crystal & space group & system & theory & remark & result \\
\hline
ZnSnSeTe & R3m & - & DFT-LDA & doubtful: the gap is so narrow that the bands may be inverted & harmonic average of the effective mass of holes over crystal directions 0.450 m_e \\
ScAlN2 & C2/m, #12 & biaxially strained by +1.6% in the (010) plane, cell otherwise fixed & DFT-LDA & - & strain energy Es 8.962 meV atom⁻¹; average in-plane stress (tensile positive) 8.972 GPa \\